Calculated properties

hybrid DFT (HSE06) predicts that MoSbF6 (space group R-3) (on the lattice of MoBiF6) has a lowest photon energy hν with α ≥ 10 μm⁻¹ of 5.695 eV, a reflectance (589 nm) of 6.727 %, a n(589 nm) of 1.700, an optical extinction coefficient at a wavelength of 589 nm of 0.000, a n(193 nm) of 1.925 and an optical extinction coefficient at a wavelength of 193 nm of 0.998.
SevenNet-0 (machine-learned potential) predicts that barium nickel oxide (BaNi4O7) (space group P6_3/m, #176) has a G_Hill of 26.51 GPa, a modulus of elasticity (Hill average) of 71.10 GPa, a C11 of 112.1 GPa, a C12 of 71.24 GPa, a C13 of 47.53 GPa and a C33 of 115.2 GPa.
DFT (PBEsol) predicts that scandium indium selenide (Sc2InSe) (space group P6_3/mmc, #194) has a C33 of 127.7 GPa, a C44 of 61.05 GPa, a Poisson's ratio (Voigt–Reuss–Hill average) of 0.266, a longitudinal wave velocity of the polycrystalline aggregate of 4.944 km s⁻¹, a polycrystalline shear wave velocity of 2.794 km s⁻¹ and an elastic Debye temperature θ_D of 331.1 K.
DSH gives C5H14ClN3 (space group P2_1/c, #14) a theoretical smallest direct gap of 8.346 eV.